Task: estimate the r2SCAN result for a pair made of a fluorine substitutional on oxygen and a fluorine substitutional on oxygen in wurtzite beryllium monoxide [P6$_3$mc] (charge 0, atom: F with 3 Be at 1.55 to 1.97 Å, part of the defect) (remark: leaves out electrons in basins with no nucleus).
Answer: Bader charge of F (ground state) -0.92 e

Q: What does r2SCAN on r2SCAN+rVV10 geometries give for an F atom (in F4Ta; bonded to Ta, and to Ti of the surface; one of 2 alike) of reacted TaF5 (split into F4Ta (on Si and Ti) and F (on Ti)) on clean C54-TiSi$_2$(001) (coverage 0.64 per nm²) (remark: the thin slab distorts; the surface is metastable, as it has a lower form; other products may be lower)?
A: The Bader charge of F (ground state) is -0.73 e, the Bader charge of F (with the core hole, counting its charge) is -0.03 e and the adsorbate's gain of Bader electrons with the core hole (which overstates the charge transfer) is 0.60.